{"compound": "methylated amorphous SiO2 (a model of SiOCH), with 2.8 Si-CH3 and 1.4 OH per nm²", "system": "reaction O-H* + MoCl5 → O-MoCl4* + HCl, 1.45 nm² cell", "method": "HSE06-D3(BJ)//r2SCAN+rVV10", "remark": "r2SCAN+rVV10 missed its lab check on barriers; one patch of a glass that a learned potential made; the slab may have a lower form", "activation barrier (from the adsorbed state) [eV]": 0.65, "transition-state energy (relative to the separated reactants) [eV]": -0.22}